Calculated properties

1. an adatom of F on the S face on free-standing monolayer WSSe (Janus 2H): dielectric-dependent range-separated hybrid r2SCAN q at E<sub>F</sub> = E<sub>VBM</sub> + E<sub>g</sub>/2 0.00 e, maximum stable defect charge q<sub>max</sub> 1 e, stable charge state, min. -1 e
2. adsorbate-free Mo(110), band of the rock of CH3 bonded to Al (mixed with the Al-C stretch of CH3 bonded to Al; the higher in wavenumber of 2 such; one mode per cell) at the reacting site after the step AlMe2(OiPr) → AlMe(OiPr)* + Me*, 1.1 nm² supercell: r2SCAN+rVV10 (remark: the product may have lower forms) relative weight of the specified vibration in the band 58 %
3. inward H diffusion at the FM Ni(111) surface, H_ads → H_sub for the weakest-bound of 7 adatoms per cell (14.7 atoms nm⁻²), minimum-energy sites, subsurface site taken within the first 2.15 Å, coadsorbates staying on the surface: rev-vdW-DF2 (remark: not checked against measurements; the saddle leads to a state with another adatom moved) overall activation energy (no ZPE) 0.72 eV, zero-point energy correction to the barrier 0.01 eV, pre-exponential factor k<sub>0</sub> of the rate coefficient at 300 °C 9.7e+12 s⁻¹
4. In-Ga-Zn oxide (amorphous, 5:1:6 metal atomic ratio), O atom (bonded to 2 In, 1 Ga and 1 Zn; 3.28 Å from the defect) at an O vacancy (charge 0; the missing O was bonded to 2 In and 2 Zn; nearest metals In at 1.6 Å, In at 1.9 Å, Zn at 2.3 Å, Zn at 2.7 Å and Zn at 2.9 Å): LAK on r2SCAN geometries (remark: such values missed their lab check; a learned potential made the glass) NQCC C_Q for ¹⁷O 3.18 MHz